Relaxed structures from a DFT study of Mo on In's site next to interstitial O in In2O3 (Ia-3)

They can include metastable forms and reference structures, such as a clean host or a free molecule. Learned potentials proposed many of the starting structures, and made any amorphous part.

A periodic cell (In63MoO97, net moment 1 μB), relaxed in DD-r2SCAN (23.2% exact exchange):
161
Lattice="-10.079 0 10.079 -10.079 0 -10.079 0 -10.079 -10.079" pbc="T T T"
In -10.425 -10.077 -17.63
O -8.898 -8.966 -16.67
O -11.643 -8.891 -16.223
In -10.086 -7.559 -15.456
In -7.568 -9.733 -15.111
O -13.577 -8.897 -14.011
O -8.974 -8.518 -13.924
O -11.191 -6.598 -13.93
O -6.221 -8.975 -13.555
In -9.737 -10.073 -12.588
In -12.606 -7.563 -12.596
In -7.559 -7.556 -12.602
In -10.416 -5.016 -12.619
O -8.885 -6.118 -11.669
O -11.266 -8.966 -11.634
O -14.019 -8.532 -11.273
O -3.912 -8.528 -11.275
O -6.142 -6.6 -11.273
O -11.181 -3.481 -11.268
O -8.517 -8.872 -11.176
O -11.632 -6.224 -11.193
In -10.088 -7.554 -10.413
In -12.577 -9.745 -10.064
In -2.509 -9.742 -10.084
In -7.57 -5.365 -10.096
In -12.599 -4.701 -10.083
In -5.025 -7.562 -9.756
In -15.113 -7.562 -9.738
In -10.084 -2.515 -9.727
O -16.682 -8.88 -8.968
O -6.572 -8.874 -8.969
O -13.559 -6.231 -8.972
O -3.483 -6.241 -8.974
O -8.519 -3.833 -8.973
O -11.642 -1.187 -8.966
O -11.162 -8.543 -8.872
O -1.105 -8.523 -8.9
O -8.979 -6.554 -8.918
O -14.016 -3.483 -8.887
O -13.93 -8.976 -8.521
O -3.85 -8.982 -8.518
O -16.31 -6.138 -8.52
O -6.221 -6.132 -8.543
O -11.277 -3.924 -8.523
O -8.894 -1.09 -8.511
In -15.479 -10.07 -7.552
In -5.38 -10.075 -7.555
In -17.642 -7.553 -7.554
In -12.584 -7.581 -7.567
In -2.523 -7.569 -7.562
In -7.537 -7.485 -7.592
In -14.78 -5.039 -7.557
In -9.739 -5.007 -7.563
In -12.607 -2.516 -7.555
In -4.713 -5.053 -7.55
In -7.566 -2.506 -7.549
O -8.841 -8.8 -6.676
O -1.214 -6.152 -6.596
O -11.275 -6.134 -6.613
O -16.309 -3.895 -6.589
O -6.245 -3.932 -6.596
O -13.94 -1.109 -6.587
O -16.234 -8.514 -6.223
O -3.994 -6.662 -6.243
O -14.005 -6.606 -6.232
O -8.516 -6.158 -6.163
O -8.987 -3.449 -6.225
O -11.199 -1.553 -6.223
O -11.605 -8.913 -6.137
O -6.318 -8.641 -6.149
O -18.609 -6.233 -6.14
O -13.565 -3.856 -6.144
O -3.527 -3.895 -6.145
O -6.624 -1.186 -6.125
In -10.073 -7.51 -5.425
In -15.105 -2.524 -5.353
In -5.051 -2.519 -5.379
Mo -7.771 -9.851 -5.154
In -12.596 -5.383 -5.044
In -2.546 -5.4 -5.037
In -17.64 -4.694 -5.037
In -7.562 -4.672 -5.03
In -12.602 -0.341 -5.031
In -15.113 -7.566 -4.701
In -5.081 -7.598 -4.703
In -10.081 -2.507 -4.69
O -8.911 -8.573 -3.989
O -13.552 -8.906 -3.941
O -11.159 -6.607 -3.859
O -16.673 -6.229 -3.939
O -6.604 -6.23 -3.937
O -11.633 -3.856 -3.937
O -1.568 -3.867 -3.941
O -8.522 -1.182 -3.916
O -16.204 -3.509 -3.837
O -6.143 -3.474 -3.839
O -14.005 -1.564 -3.835
O -3.911 -1.566 -3.844
O -6.272 -9.024 -3.585
O -13.913 -6.163 -3.486
O -3.867 -6.165 -3.493
O -8.887 -3.922 -3.475
O -18.975 -3.824 -3.51
O -11.265 -1.101 -3.479
In -7.535 -7.591 -2.551
In -12.575 -7.58 -2.539
In -15.435 -5.055 -2.517
In -10.409 -5.043 -2.526
In -5.377 -5.043 -2.521
In -17.578 -2.535 -2.461
In -12.586 -2.52 -2.511
In -7.559 -2.512 -2.506
In -2.496 -2.522 -2.525
In -14.802 -0.002 -2.53
In -4.691 -0.008 -2.52
O -11.242 -8.991 -1.574
O -8.878 -6.173 -1.588
O -13.913 -3.942 -1.556
O -3.847 -3.933 -1.559
O -16.252 -1.1 -1.48
O -6.22 -1.102 -1.534
O -6.143 -6.61 -1.198
O -11.169 -3.495 -1.197
O -8.971 -1.547 -1.185
O -8.501 -8.884 -1.124
O -11.627 -6.247 -1.121
O -16.639 -3.86 -1.087
O -6.591 -3.852 -1.103
O -19.032 -1.58 -1.149
O -13.529 -1.192 -1.101
O -3.469 -1.194 -1.11
In -10.069 -7.566 -0.353
In -15.091 -2.506 -0.323
In -5.038 -2.52 -0.332
In -7.56 -5.387 -0.012
In -12.592 -4.723 -0.013
In -17.629 -0.343 0.016
In -7.559 -0.326 0.01
In -10.083 -2.522 0.34
O -8.525 -3.854 1.095
O -11.62 -1.2 1.121
O -8.973 -6.603 1.178
O -14.033 -3.517 1.18
O -16.223 -1.561 1.215
O -6.147 -1.554 1.225
O -11.284 -3.959 1.535
O -8.874 -1.106 1.541
In -9.755 -5.057 2.5
In -12.668 -2.545 2.479
In -7.586 -2.507 2.538
In -10.38 -0.071 2.615
O -13.995 -1.113 3.479
O -8.979 -3.535 3.821
O -11.401 -1.678 3.845
O -6.564 -1.126 4.023
O -9.138 -0.795 4.363
In -12.61 -0.364 5.026
In -10.111 -2.519 5.29
O -8.079 -0.919 6.468
O -11.171 -1.131 6.58
In -9.686 -0.023 7.589

A periodic cell (In63MoO97, charge +1), relaxed in r2SCAN:
161
Lattice="-10.1569 0 10.1569 -10.1569 0 -10.1569 0 -10.1569 -10.1569" pbc="T T T"
O -8.968 -9.039 -16.803
O -11.735 -8.964 -16.357
In -10.164 -7.624 -15.575
In -7.626 -9.811 -15.229
O -13.663 -8.967 -14.114
O -9.041 -8.584 -14.032
O -11.274 -6.647 -14.039
O -6.266 -9.041 -13.661
In -14.906 -10.156 -12.701
In -9.81 -10.151 -12.685
In -12.696 -7.621 -12.689
In -7.617 -7.615 -12.702
In -10.498 -5.059 -12.709
O -8.952 -6.161 -11.76
O -11.347 -9.034 -11.717
O -14.118 -8.595 -11.352
O -3.945 -8.592 -11.36
O -6.194 -6.655 -11.357
O -11.265 -3.503 -11.36
O -8.577 -8.938 -11.259
O -11.717 -6.271 -11.275
In -10.162 -7.614 -10.493
In -2.528 -9.815 -10.164
In -7.628 -5.414 -10.169
In -12.697 -4.737 -10.161
In -12.676 -9.818 -10.144
In -15.224 -7.617 -9.81
In -5.063 -7.615 -9.832
In -10.16 -2.533 -9.813
O -16.81 -8.946 -9.045
O -6.627 -8.946 -9.015
O -1.113 -8.589 -8.977
O -9.042 -6.623 -8.974
O -13.658 -6.277 -9.037
O -3.51 -6.287 -9.039
O -8.588 -3.867 -9.049
O -14.127 -3.505 -8.955
O -11.734 -1.196 -9.039
O -11.234 -8.617 -8.929
O -14.032 -9.044 -8.58
O -3.877 -9.046 -8.588
O -16.436 -6.18 -8.58
O -6.268 -6.187 -8.603
O -11.364 -3.954 -8.593
O -8.966 -1.102 -8.601
In -15.601 -10.147 -7.613
In -5.406 -10.14 -7.628
In -17.777 -7.615 -7.613
In -12.677 -7.639 -7.624
In -2.539 -7.627 -7.624
In -7.592 -7.541 -7.635
In -14.889 -5.081 -7.618
In -4.752 -5.093 -7.605
In -9.818 -5.047 -7.624
In -12.704 -2.535 -7.621
In -7.625 -2.527 -7.614
In -10.504 0.001 -7.617
O -8.856 -8.926 -6.664
O -11.356 -6.191 -6.662
O -1.227 -6.204 -6.646
O -6.295 -3.962 -6.648
O -16.429 -3.899 -6.637
O -14.086 -1.125 -6.632
O -16.362 -8.58 -6.272
O -14.107 -6.66 -6.279
O -4.034 -6.726 -6.292
O -9.057 -3.481 -6.276
O -11.299 -1.568 -6.273
O -11.663 -8.989 -6.181
O -6.393 -8.73 -6.171
O -18.755 -6.28 -6.193
O -8.588 -6.224 -6.206
O -13.66 -3.894 -6.199
O -3.55 -3.928 -6.193
O -6.677 -1.195 -6.181
In -10.149 -7.566 -5.451
In -15.19 -2.573 -5.382
In -5.091 -2.537 -5.42
Mo -7.825 -10.001 -5.213
In -2.577 -5.458 -5.077
In -12.688 -5.431 -5.081
In -17.782 -4.731 -5.08
In -7.622 -4.705 -5.069
In -12.695 -0.342 -5.067
In -5.111 -7.653 -4.724
In -15.233 -7.624 -4.74
In -10.16 -2.528 -4.728
O -13.654 -8.972 -3.973
O -8.947 -8.663 -4.044
O -16.804 -6.266 -3.967
O -6.655 -6.266 -3.97
O -11.724 -3.891 -3.967
O -1.602 -3.911 -3.963
O -11.242 -6.667 -3.882
O -16.349 -3.52 -3.871
O -6.191 -3.491 -3.867
O -14.109 -1.578 -3.867
O -3.929 -1.576 -3.874
O -8.586 -1.191 -3.941
O -6.284 -9.058 -3.59
O -14.026 -6.209 -3.515
O -3.895 -6.215 -3.512
O -8.957 -3.949 -3.5
O -19.131 -3.817 -3.546
O -11.348 -1.114 -3.504
In -12.684 -7.63 -2.554
In -7.579 -7.644 -2.573
In -15.558 -5.096 -2.533
In -10.488 -5.081 -2.544
In -5.417 -5.074 -2.541
In -17.717 -2.567 -2.468
In -12.681 -2.541 -2.53
In -7.618 -2.529 -2.521
In -2.518 -2.538 -2.536
In -4.73 -0.006 -2.538
O -11.338 -9.055 -1.594
O -8.946 -6.231 -1.608
O -14.026 -3.97 -1.573
O -3.876 -3.958 -1.568
O -16.386 -1.12 -1.507
O -6.265 -1.107 -1.528
O -8.571 -8.964 -1.157
O -6.185 -6.657 -1.204
O -11.262 -3.524 -1.208
O -19.182 -1.585 -1.202
O -9.038 -1.556 -1.181
O -11.719 -6.292 -1.131
O -16.77 -3.898 -1.095
O -6.642 -3.878 -1.107
O -13.637 -1.199 -1.113
O -3.495 -1.199 -1.12
In -10.149 -7.623 -0.361
In -15.208 -2.526 -0.329
In -5.077 -2.538 -0.331
In -7.614 -5.438 -0.021
In -12.694 -4.76 -0.015
In -17.76 -0.342 0.008
In -7.623 -0.325 0.016
In -10.173 -2.544 0.336
O -8.603 -3.897 1.087
O -11.717 -1.212 1.124
O -9.037 -6.662 1.18
O -14.148 -3.548 1.185
O -16.352 -1.571 1.215
O -6.202 -1.564 1.264
O -11.375 -3.987 1.548
O -8.947 -1.118 1.575
In -9.841 -5.116 2.505
In -12.78 -2.566 2.489
In -7.652 -2.576 2.513
In -10.481 -0.079 2.62
O -14.103 -1.121 3.505
O -9.053 -3.571 3.836
O -11.491 -1.68 3.858
O -6.652 -1.112 4.117
O -9.193 -0.873 4.417
In -12.713 -0.359 5.062
In -10.261 -2.61 5.301
O -8.015 -0.829 6.503
O -11.226 -1.149 6.611
In -9.784 -0.008 7.648

A periodic cell (In63MoO97, net moment 1 μB), relaxed in r2SCAN:
161
Lattice="-10.1569 0 10.1569 -10.1569 0 -10.1569 0 -10.1569 -10.1569" pbc="T T T"
In -10.506 -10.155 -17.767
O -8.968 -9.034 -16.801
O -11.734 -8.961 -16.35
In -10.164 -7.617 -15.576
In -7.626 -9.807 -15.227
O -13.68 -8.967 -14.118
O -9.042 -8.582 -14.033
O -11.28 -6.65 -14.04
O -6.268 -9.043 -13.659
In -9.811 -10.151 -12.686
In -12.704 -7.621 -12.694
In -7.617 -7.615 -12.7
In -10.497 -5.056 -12.717
O -8.956 -6.168 -11.759
O -11.352 -9.033 -11.725
O -14.125 -8.597 -11.358
O -3.941 -8.592 -11.361
O -6.192 -6.651 -11.359
O -11.269 -3.507 -11.354
O -8.582 -8.942 -11.264
O -11.723 -6.271 -11.281
In -10.165 -7.612 -10.494
In -2.528 -9.816 -10.162
In -7.629 -5.407 -10.174
In -12.697 -4.737 -10.162
In -12.674 -9.82 -10.142
In -15.229 -7.62 -9.812
In -5.064 -7.62 -9.831
In -10.161 -2.534 -9.802
O -16.812 -8.95 -9.036
O -6.625 -8.943 -9.037
O -1.114 -8.588 -8.97
O -9.046 -6.607 -8.986
O -13.661 -6.278 -9.039
O -3.509 -6.287 -9.041
O -8.584 -3.864 -9.041
O -14.122 -3.509 -8.958
O -11.733 -1.195 -9.034
O -11.248 -8.61 -8.941
O -14.038 -9.045 -8.586
O -3.88 -9.049 -8.584
O -16.434 -6.187 -8.585
O -6.267 -6.18 -8.609
O -11.362 -3.953 -8.588
O -8.965 -1.1 -8.577
In -5.421 -10.151 -7.613
In -15.6 -10.148 -7.611
In -17.778 -7.612 -7.612
In -12.68 -7.64 -7.624
In -2.543 -7.627 -7.621
In -7.594 -7.542 -7.649
In -14.893 -5.079 -7.616
In -4.749 -5.092 -7.607
In -9.814 -5.046 -7.621
In -12.703 -2.536 -7.614
In -7.625 -2.525 -7.607
O -8.909 -8.868 -6.726
O -11.361 -6.183 -6.665
O -1.221 -6.2 -6.649
O -6.292 -3.96 -6.648
O -16.432 -3.923 -6.642
O -14.049 -1.121 -6.64
O -16.361 -8.578 -6.27
O -14.111 -6.659 -6.279
O -4.022 -6.714 -6.29
O -9.055 -3.474 -6.272
O -11.287 -1.566 -6.27
O -11.694 -8.983 -6.184
O -6.366 -8.706 -6.197
O -18.752 -6.28 -6.19
O -8.581 -6.205 -6.211
O -13.667 -3.888 -6.193
O -3.553 -3.926 -6.193
O -6.676 -1.193 -6.174
In -10.15 -7.567 -5.465
In -15.22 -2.545 -5.396
In -5.091 -2.538 -5.421
Mo -7.831 -9.931 -5.197
In -12.693 -5.426 -5.082
In -2.566 -5.442 -5.076
In -17.776 -4.73 -5.076
In -7.621 -4.707 -5.069
In -12.7 -0.344 -5.07
In -5.121 -7.657 -4.739
In -15.231 -7.624 -4.736
In -10.159 -2.526 -4.726
O -13.657 -8.975 -3.97
O -8.98 -8.641 -4.02
O -16.803 -6.275 -3.967
O -6.657 -6.276 -3.966
O -11.725 -3.887 -3.965
O -1.581 -3.898 -3.971
O -11.247 -6.659 -3.889
O -16.332 -3.534 -3.869
O -6.193 -3.5 -3.87
O -14.112 -1.577 -3.866
O -3.941 -1.58 -3.874
O -8.587 -1.189 -3.945
O -6.32 -9.093 -3.614
O -14.023 -6.212 -3.511
O -3.898 -6.215 -3.518
O -8.958 -3.95 -3.5
O -19.123 -3.854 -3.535
O -11.351 -1.111 -3.504
In -7.594 -7.65 -2.572
In -12.674 -7.638 -2.557
In -15.556 -5.093 -2.536
In -10.491 -5.082 -2.545
In -5.42 -5.082 -2.54
In -17.716 -2.555 -2.481
In -12.683 -2.539 -2.53
In -7.618 -2.532 -2.525
In -2.514 -2.541 -2.544
In -14.916 -0.001 -2.55
In -4.727 -0.008 -2.539
O -11.329 -9.058 -1.586
O -8.948 -6.223 -1.602
O -14.022 -3.97 -1.569
O -3.878 -3.961 -1.573
O -16.379 -1.111 -1.495
O -6.266 -1.112 -1.547
O -6.192 -6.663 -1.206
O -11.258 -3.521 -1.205
O -19.178 -1.592 -1.16
O -9.039 -1.56 -1.193
O -8.565 -8.954 -1.132
O -11.718 -6.293 -1.13
O -16.769 -3.891 -1.097
O -6.643 -3.883 -1.113
O -13.634 -1.199 -1.112
O -3.494 -1.202 -1.12
In -10.147 -7.624 -0.356
In -15.208 -2.525 -0.326
In -5.077 -2.539 -0.335
In -7.618 -5.43 -0.013
In -12.689 -4.758 -0.012
In -17.766 -0.346 0.016
In -7.617 -0.329 0.011
In -10.161 -2.543 0.343
O -8.59 -3.886 1.105
O -11.711 -1.209 1.132
O -9.04 -6.655 1.186
O -14.141 -3.543 1.188
O -16.351 -1.574 1.222
O -6.195 -1.567 1.234
O -11.369 -3.987 1.549
O -8.944 -1.118 1.553
In -9.829 -5.097 2.519
In -12.767 -2.564 2.498
In -7.643 -2.528 2.555
In -10.462 -0.073 2.636
O -14.104 -1.122 3.504
O -9.046 -3.561 3.852
O -11.492 -1.692 3.877
O -6.616 -1.131 4.056
O -9.214 -0.808 4.389
In -12.709 -0.366 5.065
In -10.19 -2.539 5.333
O -8.14 -0.921 6.518
O -11.257 -1.139 6.632
In -9.762 -0.02 7.648
